Simulation summary

| Crystal | Symmetry | System | Functional | Result |
|---|---|---|---|---|
| zirconium titanium arsenide (ZrTiAs2) | No. 160 | - | r2SCAN | DOS near EF (about ±0.2 eV) 0.289 states/eV per atom; average vF 2.725 10⁵ m/s |
| molybdenum nitride (MoN2) | No. 187 | (11-20) surface plane, slab thickness = 14.4 Å | r2SCAN | mean nearest-neighbor separation 1.602 Å; slab thickness between the outermost nuclei 13.02 Å; shortest interatomic distance 1.314 Å |